{"formula": "CaCdAlSiAs", "sg": "P3m1", "xc": "DD-RSH-CAM with spin-orbit coupling", "calculated band gap [eV]": 0.55}
{"formula": "KCu3Se2", "sg": "P-3m1", "xc": "hybrid DFT (HSE06)", "calculated band gap [eV]": 2.18}
{"formula": "NaSiO(OH)3", "sg": "R-3", "xc": "r2SCAN+rVV10", "calculated band gap [eV]": 5.82}
{"formula": "Sr6PtTi5O18", "sg": "P-3", "xc": "DFT (r2SCAN)", "calculated band gap [eV]": 2.04}
{"formula": "LiCa3AlAs2S2", "sg": "P2_1/c", "xc": "G0W0 with spin-orbit coupling", "calculated band gap [eV]": 2.70}
{"formula": "apatite-type Gd5Si3O12N", "xc": "DFT (r2SCAN)", "calculated band gap [eV]": 1.86}
{"formula": "Rb8Zn8Mo12O47(O2)", "sg": "P1", "xc": "hybrid DFT (HSE06)", "calculated band gap [eV]": 4.79}
{"formula": "Zn8Ge6IrTaO24", "sg": "P-1", "xc": "r2SCANh", "calculated band gap [eV]": 1.92}
{"formula": "PbSn3Te4", "sg": "Pm-3m", "xc": "r2SCAN+rVV10", "remark": "without spin-orbit coupling", "calculated band gap [eV]": 0.11}
{"formula": "TiGe23N32", "sg": "R-3m", "case": "start: r²SCAN", "xc": "GW (G₀W₀@r2SCAN)", "calculated band gap [eV]": 3.32}
{"formula": "Tl2Ca2Te3", "sg": "R-3m", "xc": "r2SCAN+rVV10", "calculated band gap [eV]": 1.28}
{"formula": "NpNbC2", "sg": "R-3m", "xc": "DFT (r2SCAN)", "calculated band gap [eV]": 0.00}